Simulation summary

[DFT-PBEsol] Heusler GaNi2Zr in Fm-3m, cubic: DOS within ~0.2 eV of E_F = 0.792 states/eV per atom, average Fermi velocity = 3.226 10⁵ m/s, Drude plasma energy ħω_p averaged over directions = 4.210 eV, ρ × λ (directional average) = 9.841 10⁻¹⁶ Ω m²
[DFT-r2SCAN] NiPd2IrGe2 in P-4m2, tetragonal: out-of-plane (c-axis) ρλ product = 21.15 10⁻¹⁶ Ω m²
[EAM (force field)] Ta3Mo4 in R-3m: incompressibility = 228 GPa
[DFT-PBEsol] Pd2LaBaAs2 in P-3m1, trigonal: enthalpy of formation = -1.13 eV atom⁻¹
[DFT-PBEsol] In2Rh3Sc2 in R-3m, rhombohedral (remark: without LO-TO splitting): highest-frequency Γ mode without LO–TO splitting = 236 cm-1
[DFT-HSE06] MgAgCl3 in R-3, +3% biaxial strain in the (0001) plane: theoretical minimum direct band gap = 4.723 eV
[DFT (LDA)] cubic ZnSe: theoretical band-gap energy = 1.05 eV [measured: band gap = 2.58 eV (298 K, direct)]
[DFT-HSE06] AuGeBi in P3m1, trigonal (remark: without LO-TO splitting): highest-frequency Γ mode without LO–TO splitting = 167 cm-1
[DFT-r2SCAN] full-Heusler BiAuSr2: lowest optical phonon frequency at Γ (imaginary shown as negative) = 37.57 cm-1
[DFT-PBEsol] Al3ZnTi2 in P63/mmc, hexagonal, cell parameters taken from Sc2ZnAl3: phonon contribution to the basal-plane electrical resistivity at 300 K = 67.06 μΩ·cm, phonon-induced electrical resistivity in the c direction at 300 K = 53.42 μΩ·cm, electron-phonon coupling strength λ = 0.271, electron mean free path λ (300 K) = 4.257 nm
[r2SCAN0] Al2Se2S in Cm: theoretical band-gap energy = 2.97 eV
[AM05] half-Heusler RuVSb in F-43m, cubic: cell volume per atom = 17.7 A^3/atom